At the HSE12s level, hexagonal Ti3Cu4Ge2 [P-62m, No. 189] shows a DOS near EF (about ±0.2 eV) of 0.379 states/eV per atom. According to DFT-PBEsol, NaTlS [P3m1] has an elastic constant C13 of 11.16 GPa, an elastic constant C33 of 26.39 GPa, an elastic constant C44 of 5.84 GPa, a Poisson's ratio (Voigt–Reuss–Hill average) of 0.303, a speed of sound (longitudinal, polycrystalline) of 2.305 km/s and a polycrystalline transverse sound velocity of 1.226 km/s. According to PET-MAD-S 1.6 (machine-learned potential), CuAl2-type Ta2Ni [I4/mcm] (+3% biaxial strain in the (001) plane) has an energy relative to the unstrained structure of 29.53 meV/atom and an average in-plane normal stress (+ tensile, − compressive) of 9.795 GPa. According to mTASK, cubic K2NaBi [F-43m, No. 216] has a directional harmonic mean hole mass ⟨1/mh*⟩⁻¹ of 0.746 mₑ. At the PET-OMat-S (machine-learned potential) level, chalcopyrite InGaP2 [I-42d, No. 122] shows a lattice thermal conductivity at room temperature, averaged over x, y and z of 35.87 W/m·K, a phonon thermal conductivity κph in the plane normal to c at room temperature of 37.52 W/m·K, a c-axis κ_lat at room temperature of 32.57 W/m·K and an isotopically pure lattice thermal conductivity κ_pure at room temperature, averaged over x, y and z of 36.65 W/m·K. At the hybrid DFT (HSE06) level, tetragonal V2Pt3Zn [P4/mmm, No. 123] shows a DOS near EF (about ±0.2 eV) of 0.370 states/eV per atom. At the GFN1-xTB (tight binding) level, rhombohedral InGaAl3P5 [R3m, No. 160] shows a minimum optical phonon frequency ω_min at the Γ point (imaginary modes negative) of 44.66 cm-1. According to DFT-PBEsol, orthorhombic HfZr3CN2 [Imm2, No. 44] has a ρ(300 K) of 39.5 uOhm cm. According to rVV10, monoclinic GeC2O4 [C2/c, No. 15] has a calculated min. direct gap of 2.667 eV. At the rev-vdW-DF2 level, rhombohedral Sr2PtAl [R3m, No. 160] shows a DOS near EF (about ±0.2 eV) of 0.809 states/eV per atom and a mean Fermi speed of 4.150 10⁵ m/s. At the vdW-DF3-opt1 level, hexagonal CsBeAs [P-6m2, No. 187] (remark: doubtful) shows an electron effective mass m* of 0.34 mₑ. According to mBEEF, InHf2Ti [P4/mmm] has a heat of formation of -0.15 eV atom⁻¹. At the PET-MAD-S 1.6+D3(BJ) (machine-learned potential) level, triclinic In2AsPSe8 [P1, No. 1] shows a minimum optical phonon frequency ω_min at the Γ point (imaginary modes negative) of 40.30 cm-1. According to DFT (r2SCAN), tetragonal TaNi2B2 [I4/mmm, No. 139] (constrained to the HfNi2B2 lattice) has a ρ(300 K) of 18.9 uOhm cm. At the DFT-PBEsol level, ferroelectric LiTaO3 (remark: doubtful) shows a c-axis κ_lat at room temperature of 7.618 W/m·K. As measured, LiTaO3 (R3c) has a thermal conductivity of 4.4 W/(m K) (trigonal). At the DFT (r2SCAN) level, LaPdIn3 [I4mm] shows a DOS near EF (about ±0.2 eV) of 0.451 states/eV per atom, an isotropically averaged Drude plasma energy of 4.674 eV, a free-carrier plasma energy in the ab plane of 4.831 eV, a c-axis Drude plasma frequency of 4.342 eV, a (ρλ)_avg over directions of 15.88 10⁻¹⁶ Ω m² and a resistivity–mean free path product in the basal plane of 14.96 10⁻¹⁶ Ω m². According to optB86b-vdW, orthorhombic HfZrTi2Ta4Ge4 [Amm2, No. 38] (at 4 GPa) has a DOS near EF (about ±0.4 eV) of 0.558 states/eV per atom. At the r2SCAN+D3(BJ) level, Mg2BiSbO6 [R-3] (remark: without LO-TO splitting) shows a highest Γ-point phonon frequency of 671 cm-1. At the DFT (r2SCAN) level, Zr2Si2TeSe [P4mm] shows a heat of formation of -1.05 eV atom⁻¹. According to SevenNet-l3i5 (machine-learned potential), tetragonal NbZn2Ga [P4/mmm, No. 123] has a minimum optical phonon frequency ω_min at the Γ point (imaginary modes negative) of 118.8 cm-1. At the PET-OMat-S (machine-learned potential) level, Cu2Sb-type MnAlGe [P4/nmm, No. 129] (at 5 GPa) (remark: without LO-TO splitting) shows a highest Γ-point phonon frequency of 343 cm-1. According to DFT (r2SCAN), tetragonal TiNiGa [I4mm, No. 107] has a minimum optical phonon frequency ω_min at the Γ point (imaginary modes negative) of 186.7 cm-1, a ρph(300 K) in the ab plane of 57.91 uOhm cm, a phonon-limited resistivity along the c axis at room temperature of 35.49 uOhm cm, an e-ph coupling constant of 0.648 and an electron mean free path (EMFP) at room temperature of 3.133 nm. At the DFT (r2SCAN) level, rhombohedral In5Al3As8 [R3m, No. 160] shows a volumetric mass density of 4.950 g/cc, an average nearest-neighbour interatomic distance of 2.540 Å, an a of 4.202 Å, a c of 82.56 Å and a mean As-site bond distance (CN = 4) of 2.577 Å. At the hybrid DFT (HSE06) level, half-Heusler ErPtBi (biaxial ε∥ = -1%, (001) plane) shows a calculated band gap Eg of 0.00 eV. At the r2SCAN+D3(BJ) level, trigonal SnPt2S4Se2 [P3m1, No. 156] (uniaxial strain ∥ [1-100]: +3%, transverse dimensions constant) shows a minimum optical phonon frequency ω_min at the Γ point (imaginary modes negative) of 20.24 cm-1. According to hybrid DFT (HSE06), Cd2Zn3O5 [Cm] (-2.4% uniaxial strain along [100]) has a maximum distance from Zn to its first-shell neighbors of 2.002 Å and an average lateral strain of 0.820 %. At the DFT (r2SCAN) level, TaMo [Fd-3m] shows a heat of formation of -0.09 eV atom⁻¹. At the optB88-vdW level, rhombohedral Pb4SnSTe4 [R-3m, No. 166] shows an average volume per atom of 32.9 Å³/atom. According to hybrid DFT (HSE06), orthorhombic VAu2 [Cmcm, No. 63] has a DOS near EF (about ±0.4 eV) of 0.314 states/eV per atom and a maximum local spin moment of 2.507 μ_B. At the HISS level, TiGa2Al3 [P-4m2] shows a DOS near EF (about ±0.2 eV) of 0.239 states/eV per atom. At the DFT (r2SCAN) level, epsilon-Ag3Sn [Pmmn, No. 59] (-1.5% axial strain in the [010] direction) shows an energy relative to the unstrained structure of 1.019 meV/atom and a uniaxial normal stress (compression negative) of -1.288 GPa. At the DFT-PBEsol level, cubic In8Bi7P [F-43m, No. 216] shows a heat of formation of 0.06 eV atom⁻¹.